Relaxed structures from a DFT study of these cases:
- H2 adsorbed on hydroxylated monoclinic ZrO2(-111), with 4.5 bridging OH per nm², carrying the product of O-H* + Ru(PhEt)(Et-chd) → O-Ru(PhEt)(Et-chd·H)*
- the reaction Ru(PhEt)(Et-chd·H)* + H2 → RuH(PhEt)(Et-chd·H)* + H* (with that H on an atom that held the fragment) on hydroxylated monoclinic ZrO2(-111), with 4.5 bridging OH per nm², carrying the product of O-H* + Ru(PhEt)(Et-chd) → O-Ru(PhEt)(Et-chd·H)*
- the reaction Ru(PhEt)(Et-chd·H)* + H2 → Ru(Et-chd·H)(H2)* + PhEt (with further changes of bonds, with the co-reactant's H-H bond parted) on hydroxylated monoclinic ZrO2(-111), with 4.5 bridging OH per nm², carrying the product of O-H* + Ru(PhEt)(Et-chd) → O-Ru(PhEt)(Et-chd·H)*
- the reaction Ru(PhEt)(Et-chd·H)* + H2 → RuH(PhEt)* + Et-chd·H2 on hydroxylated monoclinic ZrO2(-111), with 4.5 bridging OH per nm², carrying the product of O-H* + Ru(PhEt)(Et-chd) → O-Ru(PhEt)(Et-chd·H)*

They can include metastable forms and reference structures, such as a clean host or a free molecule. Learned potentials proposed many of the starting structures, and made any amorphous part.

A slab (C16H34O78RuZr36), relaxed in r2SCAN+rVV10 with the first 45 atoms held:
165
Lattice="11.9703 0 0 -4.9808 11.1149 0 0 0 30" pbc="T T F"
H 0.136 2.003 6.001
H 6.455 5.707 6.001
H 0.808 9.414 6
H 7.439 2.71 6.131
H 1.79 6.416 6.131
H -3.862 10.115 6.135
O -0.314 2.757 6.399
O 6.005 6.461 6.4
O 0.357 10.167 6.4
O 7.946 3.331 6.665
O 2.297 7.037 6.664
O -3.355 10.739 6.665
O 10.665 0.424 7.316
O 5.014 4.129 7.315
O -0.636 7.834 7.316
O 4.15 0.677 7.63
O 8.146 0.699 7.563
Zr 9.684 2.355 7.648
O -1.501 4.382 7.631
O 2.496 4.404 7.561
Zr 4.033 6.059 7.648
O -3.154 8.109 7.562
O 4.819 8.087 7.63
Zr -1.617 9.764 7.648
Zr 3.741 2.632 8.046
Zr -1.91 6.337 8.046
Zr 4.411 10.042 8.046
Zr 6.226 0.108 8.101
Zr 0.575 3.813 8.1
Zr 6.894 7.518 8.101
O 1.75 2.014 8.175
O 8.07 5.719 8.178
O 2.42 9.424 8.178
Zr 0.501 0.4 8.405
Zr 6.821 4.106 8.405
Zr 1.17 7.811 8.405
O 5.89 2.14 8.743
O 0.24 5.845 8.743
O 6.559 9.55 8.743
O -0.659 2.231 9.026
O 5.661 5.936 9.027
O 0.01 9.641 9.027
O 8.57 3.07 9.241
O 2.919 6.775 9.241
O -2.731 10.48 9.241
O 3.791 2.998 10.001
O -1.85 6.732 9.992
O 4.459 10.431 9.975
O 6.68 0.202 10.304
O 1.041 3.89 10.334
O 7.345 7.58 10.301
O 0.246 0.33 10.54
O 6.565 4.022 10.548
O 0.914 7.717 10.54
Zr 5.551 2.026 10.848
Zr 6.237 9.436 10.84
Zr -0.095 5.739 10.854
O 4.242 0.46 11.043
O -1.399 4.177 11.02
O 4.92 7.869 11.041
Zr 0.402 9.738 11.12
Zr -0.277 2.335 11.176
Zr 6.043 6.038 11.17
Zr 8.62 3.571 11.255
Zr 2.977 7.244 11.253
Zr -2.697 10.938 11.296
O 9.736 1.75 11.407
O 4.081 5.413 11.407
O -1.529 9.138 11.451
Zr 8.43 0.175 11.566
Zr 2.773 3.846 11.611
Zr -2.885 7.592 11.595
O 1.784 1.842 11.933
O 8.112 5.601 11.891
O 2.467 9.275 11.857
O -4 9.391 12.02
O 7.3 2.007 12.112
O 1.651 5.69 12.129
O 5.217 10.366 12.398
O 4.55 2.878 12.473
O -1.099 6.61 12.456
O 0.521 10.299 13.125
O -0.224 2.814 13.205
O 6.072 6.434 13.196
O 8.982 3.683 13.393
O 3.349 7.356 13.396
O -2.367 11.015 13.512
O 8.099 0.052 13.673
O 2.442 3.732 13.728
O -3.168 7.491 13.721
Zr 7.839 5.499 14.027
Zr 2.237 9.178 13.996
Zr 1.513 1.744 14.073
O 0.936 7.616 14.242
Zr 7.798 2.107 14.313
O 6.596 3.888 14.347
Zr 2.11 5.787 14.329
Zr 5.236 10.666 14.35
O 0.266 0.16 14.436
Zr 4.596 3.253 14.415
Zr -1.052 7.022 14.388
O 6.34 8.824 14.516
Zr -3.615 9.421 14.59
Zr -0.553 10.968 14.633
O 9.831 1.545 14.754
Zr -1.349 3.564 14.781
O 4.175 5.199 14.837
Zr 4.964 7.252 14.774
O 5.871 1.488 14.856
O 0.19 5.239 14.869
O -1.397 9.044 14.936
O -2.308 5.488 15.103
O 3.949 9.2 15.14
O 3.335 1.692 15.159
O 1.107 9.992 15.736
O 0.381 2.63 15.793
O 6.768 6.378 15.758
O 8.704 3.158 16.047
O 2.976 6.856 16.037
H 0.895 3.316 16.233
H 7.29 7.08 16.18
H 1.653 10.648 16.184
H 8.252 3.921 16.426
H 2.536 7.633 16.401
H 6.351 10.828 16.407
O -3.69 9.29 16.496
H 5.979 8.628 16.884
H -0.797 8.813 16.986
H -2.244 6.625 17.219
C 6.005 10.706 17.436
H 10.088 0.207 17.568
H 0.244 6.455 17.631
H 4.355 0.039 17.774
C 5.768 9.226 17.771
H 0.563 1.091 17.936
H -0.571 4.912 17.876
C -1.161 9.056 17.978
H 4.72 9.057 18.049
C -1.845 6.627 18.239
C 0.137 0.15 18.268
C -0.484 5.932 18.257
H 7.098 6.765 18.34
C -1.103 10.397 18.384
H 4.63 6.794 18.49
Ru -3.339 9.674 18.49
C -1.79 8.038 18.743
H -2.559 6.059 18.841
C 6.682 8.798 18.9
C 6.643 7.308 19.175
H -0.081 5.886 19.271
C 5.229 6.76 19.401
C -1.775 10.751 19.577
C -4.744 10.895 19.617
H 5.271 5.719 19.727
H 3.146 0.675 19.879
C -2.31 8.402 20.014
H 7.246 7.086 20.06
C 6.409 9.721 20.088
H 4.706 7.331 20.173
H 0.717 0.449 20.327
H 5.342 9.949 20.261
C -2.274 9.736 20.446
H -2.751 7.643 20.65
H 6.816 9.312 21.017
H -2.725 10.008 21.393

A slab (C16H36O78RuZr36), relaxed in r2SCAN+rVV10 with the first 45 atoms held:
167
Lattice="11.9703 0 0 -4.9808 11.1149 0 0 0 30" pbc="T T F"
H 0.136 2.003 6.001
H 6.455 5.707 6.001
H 0.808 9.414 6
H 7.439 2.71 6.131
H 1.79 6.416 6.131
H -3.862 10.115 6.135
O -0.314 2.757 6.399
O 6.005 6.461 6.4
O 0.357 10.167 6.4
O 7.946 3.331 6.665
O 2.297 7.037 6.664
O -3.355 10.739 6.665
O 10.665 0.424 7.316
O 5.014 4.129 7.315
O -0.636 7.834 7.316
O 4.15 0.677 7.63
O 8.146 0.699 7.563
Zr 9.684 2.355 7.648
O -1.501 4.382 7.631
O 2.496 4.404 7.561
Zr 4.033 6.059 7.648
O -3.154 8.109 7.562
O 4.819 8.087 7.63
Zr -1.617 9.764 7.648
Zr 3.741 2.632 8.046
Zr -1.91 6.337 8.046
Zr 4.411 10.042 8.046
Zr 6.226 0.108 8.101
Zr 0.575 3.813 8.1
Zr 6.894 7.518 8.101
O 1.75 2.014 8.175
O 8.07 5.719 8.178
O 2.42 9.424 8.178
Zr 0.501 0.4 8.405
Zr 6.821 4.106 8.405
Zr 1.17 7.811 8.405
O 5.89 2.14 8.743
O 0.24 5.845 8.743
O 6.559 9.55 8.743
O -0.659 2.231 9.026
O 5.661 5.936 9.027
O 0.01 9.641 9.027
O 8.57 3.07 9.241
O 2.919 6.775 9.241
O -2.731 10.48 9.241
O 3.793 3.005 9.989
O -1.856 6.719 9.996
O 4.465 10.415 9.985
O 6.68 0.194 10.31
O 1.031 3.9 10.324
O 7.36 7.605 10.324
O 0.243 0.311 10.544
O 6.562 4.019 10.546
O 0.912 7.725 10.544
Zr 5.557 2.026 10.843
Zr 6.243 9.436 10.848
Zr -0.101 5.746 10.859
O 4.242 0.461 11.033
O -1.402 4.17 11.031
O 4.921 7.876 11.026
Zr -0.283 2.335 11.159
Zr 6.043 6.043 11.168
Zr 0.39 9.747 11.161
Zr 8.617 3.555 11.259
Zr 2.973 7.26 11.256
Zr -2.687 10.948 11.276
O 9.735 1.729 11.396
O 4.087 5.428 11.408
O -1.555 9.137 11.42
Zr 8.425 0.162 11.574
Zr 2.773 3.863 11.584
Zr -2.87 7.574 11.615
O 1.776 1.86 11.889
O 8.106 5.581 11.889
O 2.453 9.283 11.877
O 7.295 1.987 12.109
O 1.653 5.706 12.113
O -3.999 9.401 12.13
O 4.54 2.884 12.44
O 5.228 10.34 12.422
O -1.098 6.609 12.471
O -0.241 2.77 13.194
O 6.077 6.487 13.187
O 0.46 10.247 13.183
O 8.981 3.626 13.386
O 3.343 7.372 13.395
O -2.353 11.058 13.443
O 8.1 0.045 13.681
O 2.43 3.742 13.682
O -3.205 7.46 13.72
Zr 1.513 1.769 14.02
Zr 7.833 5.478 14.022
Zr 2.198 9.182 14.017
Zr 7.774 2.077 14.324
O 6.59 3.867 14.282
Zr 2.112 5.787 14.313
O 0.936 7.592 14.298
Zr 4.598 3.263 14.376
Zr -1.062 6.979 14.44
Zr -3.53 9.461 14.443
Zr 5.259 10.651 14.364
O 0.289 0.15 14.468
O 6.428 8.852 14.681
O 9.836 1.506 14.82
Zr -1.359 3.531 14.768
O 0.201 5.17 14.836
O 4.177 5.206 14.788
Zr 4.974 7.243 14.777
O -1.449 8.967 14.768
Zr -0.646 10.97 14.758
O 5.843 1.483 14.865
O 3.319 1.77 15.115
O -2.323 5.43 15.057
O 3.969 9.186 15.142
O 6.728 6.282 15.746
O 0.417 2.626 15.769
O 1.094 10.009 15.76
O 8.657 3.145 16.04
O 2.998 6.827 16.032
H 0.907 3.366 16.146
H 7.262 6.932 16.241
O -2.473 10.651 16.186
H 1.61 10.689 16.207
H 2.216 0.429 16.409
H 8.201 3.917 16.398
H 2.558 7.589 16.426
H -3.633 8.268 16.499
H 6.904 10.065 16.71
H 0.101 6.475 16.885
H 5.237 10.178 17.063
H -0.385 1.251 17.307
C -0.749 6.897 17.418
H 0.034 8.87 17.385
H 5.451 7.589 17.468
C 6.177 10.269 17.627
H -1.682 4.961 17.694
C -0.769 8.227 17.724
Ru -3.686 9.418 17.697
C -1.755 6.02 17.915
C 11.512 0.548 18.135
H 3.582 9.072 18.243
C 5.446 7.977 18.492
H 8.815 3.602 18.572
H 7.274 5.576 18.567
C -1.797 8.769 18.56
C 6.374 9.157 18.602
H 1.698 1.023 18.653
C -2.781 6.481 18.685
C 0.883 0.32 18.794
H 10.762 0.927 18.842
H 3.373 7.421 18.829
C 4.007 8.306 18.899
C -2.832 7.885 19.036
H 5.823 7.161 19.114
H -1.51 9.641 19.14
C 8.136 5.568 19.249
C 8.567 4.126 19.497
C -4.04 10.457 19.755
H 3.96 8.679 19.925
H 7.76 3.568 19.978
H -3.299 8.08 19.994
C 6.674 9.662 20.003
H 9.443 4.088 20.148
H 7.768 6.006 20.184
H -3.175 10.346 20.398
H 5.866 10.263 20.451
H 6.853 8.822 20.675

A slab (C16H34O78RuZr36), relaxed in r2SCAN+rVV10 with the first 45 atoms held:
165
Lattice="11.9703 0 0 -4.9808 11.1149 0 0 0 30" pbc="T T F"
H 0.136 2.003 6.001
H 6.455 5.707 6.001
H 0.808 9.414 6
H 7.439 2.71 6.131
H 1.79 6.416 6.131
H -3.862 10.115 6.135
O -0.314 2.757 6.399
O 6.005 6.461 6.4
O 0.357 10.167 6.4
O 7.946 3.331 6.665
O 2.297 7.037 6.664
O -3.355 10.739 6.665
O 10.665 0.424 7.316
O 5.014 4.129 7.315
O -0.636 7.834 7.316
O 4.15 0.677 7.63
O 8.146 0.699 7.563
Zr 9.684 2.355 7.648
O -1.501 4.382 7.631
O 2.496 4.404 7.561
Zr 4.033 6.059 7.648
O -3.154 8.109 7.562
O 4.819 8.087 7.63
Zr -1.617 9.764 7.648
Zr 3.741 2.632 8.046
Zr -1.91 6.337 8.046
Zr 4.411 10.042 8.046
Zr 6.226 0.108 8.101
Zr 0.575 3.813 8.1
Zr 6.894 7.518 8.101
O 1.75 2.014 8.175
O 8.07 5.719 8.178
O 2.42 9.424 8.178
Zr 0.501 0.4 8.405
Zr 6.821 4.106 8.405
Zr 1.17 7.811 8.405
O 5.89 2.14 8.743
O 0.24 5.845 8.743
O 6.559 9.55 8.743
O -0.659 2.231 9.026
O 5.661 5.936 9.027
O 0.01 9.641 9.027
O 8.57 3.07 9.241
O 2.919 6.775 9.241
O -2.731 10.48 9.241
O 3.79 2.996 10.001
O -1.849 6.73 9.991
O 4.458 10.429 9.976
O 6.679 0.203 10.305
O 1.04 3.889 10.334
O 7.344 7.578 10.3
O 0.245 0.329 10.54
O 6.565 4.022 10.548
O 0.914 7.717 10.541
Zr 5.551 2.026 10.848
Zr 6.236 9.436 10.84
Zr -0.094 5.738 10.853
O 4.242 0.46 11.046
O -1.399 4.177 11.023
O 4.92 7.87 11.046
Zr 0.402 9.739 11.121
Zr -0.278 2.335 11.176
Zr 6.043 6.037 11.17
Zr 8.62 3.571 11.257
Zr 2.976 7.244 11.253
Zr -2.697 10.938 11.296
O 9.734 1.752 11.404
O 4.079 5.414 11.403
O -1.53 9.137 11.449
Zr 8.429 0.177 11.568
Zr 2.773 3.846 11.612
Zr -2.884 7.59 11.59
O 1.78 1.842 11.933
O 8.112 5.598 11.894
O 2.468 9.276 11.857
O -4 9.39 12.02
O 7.3 2.008 12.112
O 1.65 5.688 12.129
O 5.222 10.38 12.398
O 4.552 2.881 12.473
O -1.097 6.61 12.455
O 0.516 10.292 13.129
O -0.23 2.806 13.209
O 6.068 6.421 13.196
O 8.982 3.681 13.398
O 3.345 7.354 13.393
O -2.371 11.015 13.508
O 8.101 0.049 13.673
O 2.439 3.729 13.727
O -3.165 7.485 13.711
Zr 7.835 5.501 14.033
Zr 2.237 9.177 13.997
Zr 1.511 1.742 14.072
O 0.934 7.617 14.24
Zr 7.798 2.102 14.315
Zr 2.106 5.784 14.331
Zr 5.241 10.657 14.35
Zr 4.596 3.248 14.417
O 6.597 3.891 14.367
Zr -1.052 7.027 14.386
O 0.267 0.151 14.467
O 6.325 8.818 14.479
Zr -3.622 9.404 14.576
Zr -0.56 10.962 14.637
O 5.87 1.486 14.846
O 9.834 1.536 14.767
Zr -1.349 3.561 14.788
O 4.174 5.195 14.832
Zr 4.959 7.247 14.769
O 0.182 5.247 14.877
O -1.403 9.048 14.948
O -2.313 5.491 15.116
O 3.948 9.195 15.144
O 3.33 1.688 15.159
O 1.112 9.997 15.74
O 0.388 2.638 15.781
O 6.773 6.422 15.764
O 8.692 3.143 16.046
O 2.974 6.85 16.029
H 7.275 7.168 16.143
H 1.652 10.665 16.177
H 0.902 3.292 16.267
H 8.225 3.902 16.413
H 2.525 7.617 16.402
O -3.735 9.148 16.459
H 11.763 0.338 16.634
H -1.822 6.936 16.928
H 5.901 9.288 16.884
H -0.38 8.99 17.166
C 11.582 0.076 17.673
H 8.257 5.562 17.749
C 5.883 9.838 17.826
C -1.787 7.481 17.867
C -0.992 8.654 17.992
H 1.669 0.786 18.136
H 10.969 0.892 18.081
H -1.407 4.624 18.111
H 4.83 9.992 18.099
H 6.149 7.029 18.191
C 0.916 0.057 18.424
Ru -3.26 9.129 18.461
H 3.9 8.007 18.587
H 9.333 3.525 18.73
C 8.736 5.617 18.731
C 9.784 4.508 18.868
C -2.602 6.968 18.885
C 6.58 9.018 18.891
C 5.991 7.637 19.089
C -1.063 9.374 19.182
H -0.49 10.284 19.312
C 4.496 7.644 19.426
H 7.95 5.486 19.476
H 4.149 6.635 19.656
C -4.07 10.684 19.741
H -1.706 4.542 19.848
H 6.524 7.133 19.902
C -2.709 7.755 20.073
C -1.922 8.92 20.22
C 6.696 9.88 20.152
H 4.287 8.28 20.291
H 5.802 10.49 20.377
H -3.369 11.07 20.473
H 8.629 7.423 20.888
H 6.913 9.273 21.035
H -2 9.493 21.135

A slab (C8H26O78RuZr36), relaxed in r2SCAN+rVV10 with the first 45 atoms held:
149
Lattice="11.9703 0 0 -4.9808 11.1149 0 0 0 30" pbc="T T F"
H 0.136 2.003 6.001
H 6.455 5.707 6.001
H 0.808 9.414 6
H 7.439 2.71 6.131
H 1.79 6.416 6.131
H -3.862 10.115 6.135
O -0.314 2.757 6.399
O 6.005 6.461 6.4
O 0.357 10.167 6.4
O 7.946 3.331 6.665
O 2.297 7.037 6.664
O -3.355 10.739 6.665
O 10.665 0.424 7.316
O 5.014 4.129 7.315
O -0.636 7.834 7.316
O 4.15 0.677 7.63
O 8.146 0.699 7.563
Zr 9.684 2.355 7.648
O -1.501 4.382 7.631
O 2.496 4.404 7.561
Zr 4.033 6.059 7.648
O -3.154 8.109 7.562
O 4.819 8.087 7.63
Zr -1.617 9.764 7.648
Zr 3.741 2.632 8.046
Zr -1.91 6.337 8.046
Zr 4.411 10.042 8.046
Zr 6.226 0.108 8.101
Zr 0.575 3.813 8.1
Zr 6.894 7.518 8.101
O 1.75 2.014 8.175
O 8.07 5.719 8.178
O 2.42 9.424 8.178
Zr 0.501 0.4 8.405
Zr 6.821 4.106 8.405
Zr 1.17 7.811 8.405
O 5.89 2.14 8.743
O 0.24 5.845 8.743
O 6.559 9.55 8.743
O -0.659 2.231 9.026
O 5.661 5.936 9.027
O 0.01 9.641 9.027
O 8.57 3.07 9.241
O 2.919 6.775 9.241
O -2.731 10.48 9.241
O 3.789 2.997 9.998
O -1.847 6.725 9.99
O 4.459 10.426 9.977
O 6.676 0.201 10.306
O 1.039 3.89 10.335
O 7.351 7.59 10.305
O 0.247 0.324 10.542
O 6.562 4.019 10.546
O 0.913 7.721 10.541
Zr 5.552 2.029 10.847
Zr 6.235 9.437 10.84
Zr -0.092 5.738 10.857
O 4.24 0.461 11.044
O -1.398 4.175 11.026
O 4.92 7.874 11.035
Zr 0.398 9.741 11.133
Zr -0.279 2.335 11.178
Zr 6.042 6.037 11.166
Zr 8.619 3.567 11.259
Zr 2.974 7.252 11.255
Zr -2.693 10.946 11.289
O 9.735 1.746 11.403
O 4.08 5.42 11.404
O -1.54 9.139 11.443
Zr 8.424 0.175 11.568
Zr 2.773 3.851 11.61
Zr -2.877 7.578 11.584
O 1.778 1.844 11.934
O 8.11 5.59 11.886
O 2.458 9.282 11.866
O 7.298 2.003 12.112
O 1.653 5.695 12.126
O -4.004 9.395 12.066
O 5.221 10.372 12.396
O 4.551 2.889 12.461
O -1.094 6.608 12.458
O 0.498 10.29 13.15
O -0.234 2.796 13.211
O 6.072 6.442 13.183
O 8.983 3.669 13.396
O 3.348 7.37 13.393
O -2.371 11.021 13.499
O 8.101 0.049 13.673
O 2.43 3.736 13.718
O -3.174 7.474 13.685
Zr 7.832 5.496 14.033
Zr 2.23 9.181 14.013
Zr 1.506 1.747 14.076
O 0.935 7.611 14.24
Zr 7.794 2.099 14.325
O 6.598 3.885 14.343
Zr 2.107 5.79 14.327
Zr 5.24 10.661 14.345
Zr 4.599 3.256 14.402
Zr -1.058 7.017 14.403
O 0.261 0.146 14.483
O 6.344 8.838 14.508
Zr -3.594 9.412 14.46
Zr -0.569 10.958 14.68
O 9.831 1.531 14.788
Zr -1.356 3.565 14.789
O 4.174 5.202 14.813
Zr 4.968 7.248 14.764
O 5.872 1.484 14.857
O 0.189 5.232 14.879
O -1.421 9.021 14.893
O 3.342 1.717 15.121
O -2.317 5.487 15.102
O 3.959 9.204 15.164
O 6.754 6.4 15.737
O 1.101 9.983 15.746
O 0.386 2.643 15.791
O 8.699 3.159 16.049
O 2.986 6.852 16.029
H 7.292 7.142 16.091
H 0.891 3.357 16.196
H 1.629 10.63 16.226
H -2.71 10.842 16.203
H 8.254 3.924 16.432
H 2.534 7.615 16.407
O -3.747 8.733 16.378
H 10.654 0.438 17.133
H 5.784 9.189 17.262
H 2.62 0.329 17.608
Ru -3.273 10.165 17.556
C 10.997 0.077 18.109
H 0.64 1.57 18.056
H 7.418 7.155 18.087
C 5.863 9.668 18.245
H -1.873 10.028 18.23
C 0.439 0.546 18.347
H 4.953 7.059 18.373
H 10.354 0.584 18.841
H 4.923 9.429 18.756
C 6.988 7.503 19.035
C 6.991 9.001 18.989
C 5.617 6.853 19.214
H 5.728 5.77 19.272
C -3.788 11.092 19.414
C -4.044 9.712 19.711
H 7.673 7.17 19.82
H 1.93 0.53 19.978
H 5.126 7.193 20.128
H -3.377 9.186 20.385

A slab (C8H26O78RuZr36), relaxed in r2SCAN+rVV10 with the first 45 atoms held:
149
Lattice="11.9703 0 0 -4.9808 11.1149 0 0 0 30" pbc="T T F"
H 0.136 2.003 6.001
H 6.455 5.707 6.001
H 0.808 9.414 6
H 7.439 2.71 6.131
H 1.79 6.416 6.131
H -3.862 10.115 6.135
O -0.314 2.757 6.399
O 6.005 6.461 6.4
O 0.357 10.167 6.4
O 7.946 3.331 6.665
O 2.297 7.037 6.664
O -3.355 10.739 6.665
O 10.665 0.424 7.316
O 5.014 4.129 7.315
O -0.636 7.834 7.316
O 4.15 0.677 7.63
O 8.146 0.699 7.563
Zr 9.684 2.355 7.648
O -1.501 4.382 7.631
O 2.496 4.404 7.561
Zr 4.033 6.059 7.648
O -3.154 8.109 7.562
O 4.819 8.087 7.63
Zr -1.617 9.764 7.648
Zr 3.741 2.632 8.046
Zr -1.91 6.337 8.046
Zr 4.411 10.042 8.046
Zr 6.226 0.108 8.101
Zr 0.575 3.813 8.1
Zr 6.894 7.518 8.101
O 1.75 2.014 8.175
O 8.07 5.719 8.178
O 2.42 9.424 8.178
Zr 0.501 0.4 8.405
Zr 6.821 4.106 8.405
Zr 1.17 7.811 8.405
O 5.89 2.14 8.743
O 0.24 5.845 8.743
O 6.559 9.55 8.743
O -0.659 2.231 9.026
O 5.661 5.936 9.027
O 0.01 9.641 9.027
O 8.57 3.07 9.241
O 2.919 6.775 9.241
O -2.731 10.48 9.241
O 3.789 2.994 10.002
O -1.846 6.726 9.991
O 4.456 10.424 9.978
O 6.677 0.202 10.305
O 1.04 3.889 10.336
O 7.346 7.583 10.302
O 0.247 0.328 10.538
O 6.562 4.019 10.547
O 0.915 7.718 10.541
Zr 5.552 2.027 10.849
Zr 6.232 9.438 10.84
Zr -0.093 5.738 10.859
O 4.242 0.46 11.046
O -1.399 4.178 11.029
O 4.921 7.873 11.05
Zr 0.402 9.738 11.124
Zr -0.28 2.335 11.176
Zr 6.043 6.035 11.169
Zr 8.618 3.569 11.258
Zr 2.976 7.246 11.255
Zr -2.694 10.943 11.289
O 9.73 1.753 11.396
O 4.078 5.414 11.401
O -1.533 9.138 11.447
Zr 8.428 0.179 11.571
Zr 2.773 3.845 11.614
Zr -2.878 7.581 11.583
O 1.777 1.841 11.935
O 8.111 5.594 11.89
O 2.467 9.279 11.862
O -4.001 9.393 12.034
O 7.297 2.006 12.116
O 1.652 5.689 12.129
O 5.233 10.405 12.395
O 4.548 2.879 12.475
O -1.092 6.612 12.461
O 0.51 10.288 13.133
O -0.24 2.787 13.211
O 6.066 6.41 13.192
O 8.977 3.675 13.399
O 3.343 7.359 13.392
O -2.386 11.012 13.503
O 8.101 0.049 13.676
O 2.431 3.724 13.729
O -3.167 7.476 13.689
Zr 7.828 5.496 14.038
Zr 2.236 9.177 14.007
Zr 1.499 1.742 14.076
O 0.93 7.618 14.24
Zr 7.795 2.104 14.327
Zr 2.104 5.787 14.328
Zr 4.59 3.245 14.419
O 6.592 3.884 14.364
Zr -1.06 7.026 14.403
O 6.318 8.82 14.422
Zr 5.239 10.661 14.351
O 0.265 0.153 14.546
Zr -3.628 9.4 14.481
Zr -0.558 10.956 14.648
O 9.828 1.536 14.786
Zr -1.359 3.569 14.792
O 4.169 5.194 14.819
Zr 4.965 7.248 14.766
O 5.865 1.483 14.851
O 0.181 5.245 14.87
O -1.421 9.053 14.948
O -2.316 5.495 15.105
O 3.323 1.679 15.161
O 3.958 9.197 15.151
O 6.758 6.423 15.749
O 1.108 9.992 15.741
O 0.392 2.667 15.78
O 2.977 6.851 16.024
O 8.705 3.164 16.051
H 0.891 3.372 16.208
H 7.28 7.139 16.161
H 1.641 10.651 16.199
H 8.262 3.925 16.444
H 2.523 7.611 16.406
O -3.749 9.011 16.373
H 5.9 9.511 16.985
H -0.118 0.83 17.219
H -1.634 8.993 17.388
H 9.366 0.273 17.694
H 1.959 1.618 17.746
H 3.546 9.837 17.784
H -1.386 9.672 17.866
Ru -3.075 9.585 18.143
C 5.682 9.665 18.05
C 4.363 10.423 18.209
C 0.065 0.7 18.289
H 5.591 8.661 18.478
C 1.46 1.253 18.65
C 6.871 10.358 18.654
H 11.256 1.285 18.792
H -2.706 8.308 18.937
C 2.338 0.214 19.306
H 1.374 2.119 19.318
H 4.14 10.614 19.262
H 3.367 0.514 19.479
C 7.512 9.814 19.778
C -3.174 10.331 20.157
H 7.133 8.917 20.255
H -2.608 9.881 20.96
